DFT results

With PBEsol on rescaled r²SCAN geometries, we obtain for the interstitial-interstitial H–N complex in copper (space group Fm3̄m) (108-atom host supercell, solutes separated by 2.70 Å, 2 host atoms adjacent to both, 6 copper atoms around H and 6 around N) (remark: not checked against measurements) an Eb (positive if bound) of -0.036 eV.